Simulation summary

formula & system & theory & remark & ideal coercive field from the steepest point of the switching energy profile, forward [MV/cm] & homogeneous-switching coercive field from the path's steepest slope, backward [MV/cm] \\
\hline
polar Pca2₁ Hf0.5Zr0.5O2 with cation-site fractions of 3.12% Zn and 3.12% W & stress-free, one quasi-random Hf15Zr15ZnWO64 cell, uniform polarization reversal with the polar and spacer layers swapping roles & r2SCAN+rVV10 & this method missed its lab check; another path to the same state is lower; real films switch at far lower fields & 12.3 & 13.2 \\
Zn-Hf co-doped wurtzite AlN with 16.7% Zn and 16.7% Hf on the cation sites & (0001) film at +1% biaxial strain, one quasi-random Al32Zn8Hf8N48 cell, uniform polarization reversal through the layered hexagonal structure & r2SCAN+rVV10 & this method missed its lab check; real films switch at far lower fields & 23.6 & 23.3 \\